Q: What does r²SCAN-D4/SMD//B3LYP-D4 with no outer waters give for the aqueous conversion of [Ta(C4H3O6)(OH)4]²⁻ (distorted octahedral, singlet, ligand bound by 1 alcohol O and 1 carboxyl O, protonated at alcohol O) to [TaO(C4H3O6)(OH)2]²⁻ (octahedral, singlet, ligand bound by 1 alcohol O and 2 carboxyl O, protonated at alcohol O) (balanced by liquid water; ligand, in any protonation state: L-tartrate) (remark: not checked against measurements)?
A: The standard Gibbs energy change (ΔG°, 25 °C) is -3.6 kJ mol⁻¹.

Q: What does r2SCAN give for polar orthorhombic (Pca21) ZrO2 with Sr on 6.25% of the cation sites and compensating vacancies on 3.12% of the O sites ((111) film at -2% biaxial strain, one quasi-random Zr30Sr2O62 cell, uniform polarization reversal with oxygen crossing the cation planes, through Pbcm) (remark: the same calculation in r2SCAN+rVV10 missed its lab check; real films switch at far lower fields)?
A: The intrinsic switching field from the maximum slope of the energy path, forward is 13.9 MV/cm and the intrinsic E$_c$ from the steepest slope of the path (backward) is 16.1 MV/cm.

Task: estimate the r²SCAN+rVV10 with HSE06 band edges result for the N$_{\mathrm{i}}$ defect in ordered AlSb$_{0.75}$As$_{0.25}$ (space group P$\bar{4}$3m, cubic) (an ordered alloy, in the growth that favours it most, with chemical potentials relative to the elements of -2.87 eV for N) (remark: a lower state may be missing; not checked against measurements).
Answer: charge-state +1 formation energy (E$_F$ at the VB maximum) 3.73 eV, charge-state 0 formation energy (E$_F$ at the VB maximum) 4.02 eV, charge-state -1 formation energy (E$_F$ at the VB maximum) 5.00 eV, charge-state -2 formation energy (E$_F$ at the VB maximum) 6.33 eV, charge-state -3 formation energy (E$_F$ at the VB maximum) 7.12 eV and ΔH$_f$ (E$_F$ = E$_{VBM}$ + E$_g$/2) 4.02 eV

Task: estimate the r²SCAN+rVV10//rev-vdW-DF2 result for the reaction IrF* → Ir* + F* on Si-terminated IrSi(011) (axes b < a < c) precovered with 5.1 F per nm² (1.57 nm² cell) (remark: this method puts whole depositions too far uphill; the surface itself rearranges; the layer rearranges into a higher form than its reference, and a lower one may exist; an adsorbed state may be short-lived).
Answer: ΔE$_{rxn}$ (species adsorbed separately) 0.28 eV

Q: What does RPBE give for ordered Re-for-Ru substitution (1 per 16 Ru sites) in ruthenium metal (space group P6$_3$/mmc, hexagonal) (neutral Ru15Re cell of symmetry P-6m2, in tension along [0001], other stresses relaxed)?
A: The true stress in tension at 10.5% strain is 39.5 GPa, the true stress in tension at 11.1% strain is 39.8 GPa, the true stress in tension at 12.5% strain is 38.9 GPa and the true stress in tension at 15% strain is 36.1 GPa.

Q: What does HSE06 give for oxygen interstitial near the heterointerface of an amorphous Al$_2$O$_3$ film on amorphous In$_3$GaZn$_2$O$_8$ (6.2 Å into the amorphous In3GaZn2O8 from interface 2, bonded to 1 In + 2 O at charge +2, bonded to 2 In + 1 Zn at charge -2) (remark: one site in one model; a metastable level; the glass itself may hold the carrier; the defect moves or rebonds away from this site; its depth differs with its charge; this method missed its lab check)?
A: The defect level (0/-1) above E$_V$ of a-In$_3$GaZn$_2$O$_8$ is 2.02 eV, the E$_c$ − E(0/-1), amorphous In$_3$GaZn$_2$O$_8$ is 0.25 eV, the defect level (0/-1) above E$_V$ of a-Al$_2$O$_3$ is 2.48 eV and the E$_c$ − E(0/-1), amorphous Al$_2$O$_3$ is 2.95 eV.

Task: estimate the r²SCAN+rVV10 on r²SCAN geometries result for (111) cleavage through a layer of substitutional Ga on Si sites in cobalt disilicide (space group Fm$\bar{3}$m, cubic) (fluorite-type structure, 2.05 Ga per nm² or 1 per 4 primitive cells of the plane, neutral cell, cut between atomic planes 1.53 Å apart, with Si outermost on both sides) (remark: not checked against measurements).
Answer: segregation energy per Ga atom from the bulk to the relaxed fracture surface (negative for an embrittler) -0.37 eV, relative change in relaxed W$_{sep}$ vs. the pure crystal -3.1 % and energy per unit cross-sectional area to cleave into two relaxed surfaces 3.72 J/m2

Q: What does r2SCAN give for an O atom (neighbours Ga at 1.84 Å (which has 4 O), Ga at 1.91 Å (5 O), Ga at 1.93 Å (3 O); 2.57 Å from the defect) at an O vacancy with one H 2.4 Å away (charge 0; as H on metal; the missing O was bonded to 2 In and 1 Ga; the metals nearest to the vacant site are Ga at 1.7 Å, In at 2.0 Å, In at 2.6 Å, In at 3.1 Å and Ga at 3.5 Å) in In-Ga-O in the amorphous phase (In:Ga at. ratio 1:2) (remark: not checked against measurements; a learned potential made the glass; this form is never the stable one in HSE06)?
A: The isotropic hyperfine interaction constant of the ¹⁷O nucleus is -61.1 MHz, the ¹⁷O HFC tensor principal value of least magnitude is -51.2 MHz, the intermediate-magnitude principal component of the oxygen-17 hyperfine interaction is -51.5 MHz and the largest-magnitude principal value of the ¹⁷O hyperfine tensor is -80.5 MHz.

Q: What does rev-vdW-DF2 give for the band of the rock of CH3 bonded to Si (the lower in wavenumber of 2 such; one mode per cell) at the reacting site after the step N-H* + SiMe3(NMe2) → N-SiMe2(NMe2)* + CH4 on β-Si$_3$N$_4$(0001) with NH$_2$ and NH coverages of 6.0 and 6.0 nm⁻² (1.5 nm² cell) (remark: such values missed their lab check in r2SCAN+rVV10; the product may have lower forms)?
A: The harmonic frequency is 735 cm⁻¹.

Q: What does DD-r²SCAN give for a nearest-neighbor As$_{\mathrm{Si}}$–C$_{\mathrm{O}}$ pair in low quartz (silicon dioxide) (net spin 1 μB at charge 0 and 0 μB at charge -1) (remark: it has rearranged away from the named sites)?
A: The configuration coordinate displacement ΔQ for the 0/-1 transition is 2.55 amu^½ Å and the maximum atomic displacement between charge states 0 and -1 is 0.17 Å.

Q: What does r2SCAN give for an O atom (bonded to 2 In and 1 Ga; 3.67 Å from the defect) at interstitial H (charge -1; as H on metal; nearest metals Ga at 1.5 Å, Ga at 2.7 Å, Ga at 2.8 Å, Ga at 3.2 Å and Zn at 3.3 Å) in amorphous InGaZnO$_4$ with a low mass density of 5.53 g cm⁻³ (remark: such values missed their lab check; a learned potential made the glass; usually not the lowest form at this charge; includes a lasting rearrangement of the glass)?
A: The ¹⁷O quadrupolar coupling constant C_Q is 3.96 MHz and the EFG tensor asymmetry is 0.08.

Task: estimate the r²SCAN+rVV10//rev-vdW-DF2 result for gaseous AlC6H16N in the saturated vapor over solid Al2(NiPr2)2H4 (molecular crystal, space group C2/c, 2 formula units per primitive cell) (remark: the same calculation in rev-vdW-DF2 missed its lab check on differences between like compounds; melting and decomposition are ignored).
Answer: y$_i$ at T$_{sat}$(1 Torr) 0.00011

Task: estimate the PBEsol ΔSCF on r²SCAN+rVV10 geometries result for a C atom (bonded to 3 H and C; one of 8 alike) of intact adsorbed Ti(OiPr)4 on bare MgO(100) (coverage 0.57 per nm²) (remark: not checked against measurements).
Answer: core-level C 1s binding-energy shift (relative to C bonded to 3 H and C in gaseous Ti(OiPr)4) -0.76 eV

Task: estimate the rev-vdW-DF2 result for an ordered monolayer of the thiol C8H18S (R-SH → RS* + H*, R = octyl, H* on a surface anion) on bare Ga$_2$O$_3$(010) in its β phase (4.37 molecules per nm², 3 per cell).
Answer: gauche defect count of the molecular tails 0 per cell, average number of molecule–surface bonds 1.33 per molecule and mean molecule–substrate sulfur–gallium bond distance 2.34 Å

Task: estimate the r²SCAN with a full core hole result for an O atom (neighbours Ga at 1.82 Å (which has 4 O), Ga at 1.94 Å (5 O), Zn at 2.26 Å (6 O)) in amorphous Ga-Zn oxide (Ga:Zn = 5:1) (defect-free, quenched sample 5, 1 eV broadening, energy scale calibrated to ZnO's measured peak) (remark: such values missed their lab check; a learned potential made the glass).
Answer: O K-edge XANES onset energy at σ = 0.25 Mb 531.58 eV, centre of gravity of the oxygen K-edge X-ray absorption spectrum over 528–548 eV 538.83 eV, E$_{peak}$ (O K-edge XAS, peak 1 of 3) 532.9 eV, E$_{peak}$ (O K-edge XAS, 2nd of 3 peaks) 538.8 eV and energy of the 3rd of 3 peaks in the O K-edge XAS spectrum 540.7 eV

Task: estimate the HISS + one-dimensional multiphonon theory with HSE06 coupling result for the Ag$_{\mathrm{Ga}}$ defect in gallium(III) arsenide (net spin 2 μB at charge 0 and 1 μB at charge -1) (remark: from an extrapolated curve; other routes probably dominate; such values missed their lab check badly, and real capture can be far faster).
Answer: direct MPE hole capture cross section at room temperature (initial charge -1) 1.2e-15 cm²

Q: What does CCSD(T)//ωB97X-D3(BJ) give for the oxidative addition RhCl3(g) + GeH4(g) → RhH(GeH3)Cl3(g) (remark: the same calculation in ωB97M-V missed its lab check on activation energies; a ground state's spin is unsure; part of the path wasn't followed, so the barrier may be higher; its basis overbinds saddles with such heavy atoms, so the barrier is probably too low)?
A: The relative enthalpy ΔH of the singlet TS at 298 K (separated reactants as zero) is -49.5 kJ mol⁻¹.

Q: What does LC-ωPBE-D3(BJ)/SMD//B3LYP-D4 give for Ga-As bond breaking by OH⁻(aq) in GaAs modeled as a Ga(OH)$_2$(H$_2$O)-AsH$_2$ cluster (no further explicit waters, etchant at 1 mol/L, hydrolysis) (remark: this method missed its lab check; the metal has fewer neighbors than in many solids, so may react far more easily than its film; the metal may hold too few waters; with so few waters the barrier may be far off; ωB97M-V's barriers on metals are below measured ones)?
A: The log10 of the per-bond transition state theory rate in s⁻¹ at 25 °C in 1 M etchant is -5.1.

Task: estimate the r²SCAN+rVV10 result for Br-adsorbed Pd(111) (θ = 7.6 Br/nm², initially adsorbate-free surface) (0.79 nm² cell) (remark: a rebuilt layer, which a real surface needn't reach; its electronic state is in doubt; r2SCAN+rVV10's magnetism here may be an artefact).
Answer: broken back-bond count per simulation cell 8

Task: estimate the LAK on r²SCAN geometries result for an O atom (bonded to 1 In and 2 Ga; 2.50 Å from the defect) at an O vacancy (charge +2; the missing O was bonded to 3 Ga; nearest metals Ga at 1.9 Å, Ga at 2.2 Å, Ga at 2.8 Å, Ga at 3.0 Å and Ga at 3.3 Å) in In-Ga-O in the amorphous phase (In:Ga at. ratio 1:5) (remark: such values missed their lab check; a learned potential made the glass; includes a lasting rearrangement of the glass; the sign means little, as η is near 1).
Answer: ¹⁷O quadrupolar coupling constant C_Q -4.18 MHz

Q: What does HSE06 (partly with r²SCAN force constants) + T-matrix and Boltzmann transport give for the Ti$_{\mathrm{i}}$ defect in aluminum nitride (charge +2, 2 unpaired electrons, no free-carrier scattering, 1e20 defects/cm³) (remark: the same calculation in r2SCAN missed its lab check on dopants that give free carriers; the defect's scattering is probably a little low; leaves out scattering by the defect's spin or reorientation)?
A: The lattice thermal conductivity perpendicular to the c axis at room temperature is 158 W/(m K) and the phonon thermal conductivity parallel to the c-axis at room temperature is 132 W/(m K).

Q: What does one-shot HSE06 on r²SCAN+rVV10 orbitals and geometries give for a substrate-free HfO$_2$ film with a thickness of 6 cation layers, cut parallel to the (111) plane of the polar Pca21 crystal (polar axis c, with 1 × (OH⁻ added on the positive face and H⁺ added on the negative face), doped with 1 Si for Hf per 45 Å² cell, dopants in the outermost cation layer at the polarization's positive face) (remark: the same calculation in r2SCAN+rVV10 missed its lab check)?
A: The dopant segregation energy referenced to the film's central layers (negative when segregation is favoured) is -1.380 eV per Si.

Q: What does HSE06 ΔSCF give for an O atom (bonded to 1 H at 0.97 Å and 2 In at 2.15 to 2.22 Å; bonded to the added H; 6.9 Å into the amorphous InGaZnO4 from the interface) at W on Ga's site with added H (charge +4; 6.7 Å into the amorphous InGaZnO4 from the interface) in a stack of a-Al$_2$O$_3$/a-InGaZnO$_4$ stack (remark: atoms' shifts narrowly missed their lab check; one small model of the interface; includes a wider rearrangement of the stack)?
A: The O 1s binding energy shift with respect to the same atom without the defect is 2.48 eV.

Q: What does r2SCAN give for InAlP2 (P-4m2) with Cd on 3.12% of the In sites (3.4×10²⁰ cm⁻³) (ordered alloy, periodic array of neutral dopants, at the undoped r2SCAN lattice, site symmetry -42m) (remark: not checked against measurements)?
A: The average first-shell distance around cadmium is 2.544 Å, the deviation of the cadmium position from the ideal site is 0.00 Å and the average first-nearest-neighbor (1NN) distance at the host site prior to substitution is 2.538 Å.